When rhombohedral AuLaO$_{2}$ in #166 is calculated with HSE06 hybrid DFT, the cell volume per atom is 19 Å³ per atom.
When trigonal Al$_{2}$BPAs$_{2}$ in #156 ((0001) biaxial strain, ε = +0.5%) is calculated with DFT (PBEsol), the cell volume per atom is 19 Å³ per atom.